r2SCAN+rVV10 gives hexagonal WCu3As4 in No. 194 an E_f of 0.15 eV atom⁻¹.

r2SCAN+rVV10 gives tetragonal CuIn3Sb2Te2 in No. 115 a net magnetization of 0.00 Bohr magnetons per atom.

r²SCAN predicts that Pb2HgF6 in Cmce has a D_calc of 8.69 g/cm³, a formation energy ΔEcp relative to the most competing phases of 13 meV per atom and an E_coh per atom of 3.50 eV atom⁻¹.

r2SCAN+rVV10 predicts that cubic YPd3Se4 in No. 223 has a net magnetization of 0.00 Bohr magnetons per atom.

r2SCAN+U+rVV10 gives CuFe5O8 in F-43m a D_calc of 5.23 g/cm³.

r²SCAN predicts that monoclinic TaNbSi2N6 in No. 14 has a D_calc of 5.81 g/cm³, a formation energy ΔEcp relative to the most competing phases of 49 meV per atom and an E_coh per atom of 6.42 eV atom⁻¹.

HSE predicts that rhombohedral NaRuO3 in No. 148 has an E_f of -1.25 eV atom⁻¹.

G0W0 with spin-orbit coupling predicts that trigonal MgAl2SbAsSe4 in No. 156 has a calculated bandgap of 2.09 eV.

PET-MAD, harmonic, on a structure that the potential relaxed and DFT didn't gives Ga3S4 in Pnnm a frequency of the softest zone-centre optic mode with a machine-learning interatomic potential (negative when imaginary) of 29 1/cm, an ω_max(Γ) (MLIP, no LO-TO splitting) of 432 1/cm, a MLIP-predicted frequency of the softest cell-doubling mode (negative for an unstable mode) of 16 1/cm, a most negative phonon frequency (MLIP, 0 if no imaginary modes) of 0 1/cm, a phonon ω_max (MLIP) of 432 1/cm and an average vibrational frequency calculated with a machine-learned force field of 221 1/cm.

r2SCANh predicts that cubic Be3P2 (triberyllium diphosphide) in No. 206 has a net magnetization of 0.00 Bohr magnetons per atom.

r²SCAN predicts that orthorhombic Ta3B in No. 63 has a net magnetization of 0.00 Bohr magnetons per atom.

r2SCANh predicts that rhombohedral ZnZrN2 in No. 166 has a calculated bandgap of 2.33 eV.